Within LDA, WMo$_4$(110) (space group I4/m) (9.9 Å film) is found to have a calculated energy band gap of 0.00 eV.
A film, in (110) orientation, of KHg$_2$ (about 9 Å thick, with Zn for the outermost Hg) was studied in PBEsol (remark: doubtful), where its E$_{vac}$ − E$_F$ equals 2.89 eV.
$\mathrm{Cr_{Mo}}$ in MoNbSe$_4$ (space group P-6m2) (1 in 4) was studied in PET-OMat-S (machine-learned potential) (remark: doubtful: it includes the strain energy of another functional's geometry), where its ΔE$_{sub}$ equals 0.80 eV.
Within PBE, Ga$_2$Al$_3$P$_2$As$_3$(100) (space group Imm2) (8.0 Å film) is found to have a surface energy per unit area of 0.72 J/m2.